compound, symmetry, method, result
LiBC2O4F2·2H2O, "P21/c, #14", r²SCAN+rVV10, average Li Bader charge 0.91 e; average H Bader charge 0.63 e; average B Bader charge 2.47 e; average C Bader charge 1.75 e; average O Bader charge -1.28 e; average F Bader charge -0.85 e
Ni2VSn, "C2/m, #12", r2SCAN, principal component of the electric field gradient at the vanadium site 3.37 ×10²¹ V/m²; V quadrupolar asymmetry parameter ηQ 0.06; absolute value of eQV_zz/h at the vanadium nucleus 4.24 MHz; highest nuclear quadrupole resonance frequency of vanadium 0.909 MHz
LaCo2Si, "P63/mmc, #194", r2SCAN, formation enthalpy -0.4 eV/atom
MoFeRhPt, "I-4m2, #119", r2SCAN, average volume per atom 14 Å³/atom